Computed values

* amorphous SiO2 with 4.1 OH per nm², carrying the product of O-H* + RuCp2 → O-Ru(C5H5)* + CpH, reaction Ru(C5H5)* + H2 → RuH* + CpH, 1.45 nm² cell, gas at 10 Pa: transition-state theory on HSE06-D3(BJ)//r2SCAN+rVV10 (remark: not checked against measurements; one patch of a glass that a learned potential made; the precursor's own reaction is doubtful; the slab has a lower form) E_A (Arrhenius) for volatile product desorption at 250 °C 3.61 eV, log10 of the rate coefficient for desorption of the gaseous product in s⁻¹ at 250 °C -16.1